r2SCAN meta-GGA gives BaMo₄O₈(PO₄)₂ [No. 121] a calculated direct gap E_g^dir of 2.35 eV.
r2SCAN meta-GGA gives alpha-Y₂TiO₅ a calculated direct gap E_g^dir of 4.02 eV.
r2SCAN+rVV10 predicts that LiCrP₂S₆ [No. 15] has a calculated direct gap E_g^dir of 2.27 eV.
r2SCAN+rVV10 gives ScSiSe₃ [No. 148] a calculated direct gap E_g^dir of 1.58 eV.
r2SCAN meta-GGA gives Ba2LaNbO6 [C2/m] a calculated direct gap E_g^dir of 3.71 eV.
r2SCAN meta-GGA predicts that LaLuO₃ [No. 62] has a calculated direct gap E_g^dir of 4.65 eV. In the lab, it shows an optical gap of 5.6 eV (perovskite).
r2SCAN+rVV10 gives Tl2SrGeO4 [Pmn21] a calculated direct gap E_g^dir of 1.79 eV and a calculated band gap including spin-orbit coupling of 1.64 eV.
r2SCAN meta-GGA predicts that CaO2 [Pna21] has a calculated direct gap E_g^dir of 4.22 eV.
r2SCAN+rVV10 gives K₂CdSb(SH)S₃ [No. 2] a calculated direct gap E_g^dir of 3.08 eV and a calculated band gap including spin-orbit coupling of 3.03 eV.
r2SCAN meta-GGA gives BaRu₂O₆ [No. 162] a calculated direct gap E_g^dir of 0.99 eV.
r2SCAN+rVV10 predicts that Sn₂SiS₄ [No. 14] has a calculated direct gap E_g^dir of 2.28 eV and a calculated band gap including spin-orbit coupling of 2.15 eV. As measured, it has a band gap of 2.0 eV (monoclinic).
r2SCAN+rVV10 predicts that CoTaS4 [Pmn21] has a calculated direct gap E_g^dir of 0.25 eV and a calculated band gap including spin-orbit coupling of 0.20 eV.
r2SCAN meta-GGA gives V₅S₈ [No. 12] a calculated direct gap E_g^dir of 0.24 eV.
r2SCAN meta-GGA predicts that MgPtAu₂O₄ [No. 10] has a calculated direct gap E_g^dir of 0.77 eV and a calculated band gap including spin-orbit coupling of 0.10 eV.
r2SCAN meta-GGA gives Ag₂InGaS₄ [No. 82] a calculated direct gap E_g^dir of 1.17 eV.
r2SCAN+rVV10 predicts that Ba₃Si₂As₄ [No. 15] has a calculated direct gap E_g^dir of 1.07 eV.